Calculated properties

[RPBE + transition-state theory with r²SCAN vibrations] IrSi (Pnma), stoichiometric crystal (remark: the same calculation in r2SCAN missed its lab check on diffusion in compounds; the perfect crystal would probably distort at 0 K; the crystal distorts easily, so it may depend on the cell; may not be converged with the cell's size; a lower path may exist): -d ln D/d(1/k_BT) at 300 °C, D being the net-transport (not tracer) diffusivity of Si along b = 2.83 eV, log10 of the mass-transport (non-tracer) diffusion coefficient of Si along the b axis in cm²/s at 100 °C = -41.4, log10 of the mass-transport (non-tracer) diffusion coefficient of Si along the b axis in cm²/s at 300 °C = -28.1, log10 of the mass-transport (non-tracer) diffusion coefficient of Si along the b axis in cm²/s at 400 °C = -24.4